DFT results

formula & space group & case & functional & remark & result \\
\hline
cubic Cu1 In1 Zr1 & #216 & constrained to the ZrAuIn lattice & MACE-MPA-0 (machine-learned potential) & - & lowest optical phonon at the zone centre (negative if imaginary) 113.6 cm⁻¹ \\
monoclinic O4 Pb1 Sr2 & #11 & - & revPBE0 & without LO-TO splitting & top optical phonon 656 cm⁻¹ \\
monoclinic Cd1 O8 Sn3 Zn1 & #8 & +1.5% [010] uniaxial strain, lateral dimensions fixed & r2SCAN+D3(BJ)-ATM & - & mean electronic relative permittivity 3.990; long-wavelength refractive index (mean over directions) 1.998 \\
orthorhombic Ge1 Pb3 S2 Se4 Sn2 & #38 & - & DFT-PBEsol & - & volume 25.9 Å³ per atom \\
ZrS2 & R-3m & - & rVV10 & - & theoretical smallest direct gap 1.488 eV \\
rhombohedral Al1 Ga1 O3 & #161 & - & DFT (LDA) & doubtful: it includes the strain energy of another functional's geometry & energy of formation -2.87 eV per atom \\
tetragonal Mg1 Nb1 Pt2 & #123 & - & r2SCAN+SOC & - & density of states within about 0.2 eV of the Fermi level 0.379 states/eV per atom \\
orthorhombic Ta1 W5 & #65 & - & EAM (force field) & without LO-TO splitting & top optical phonon 226 cm⁻¹ \\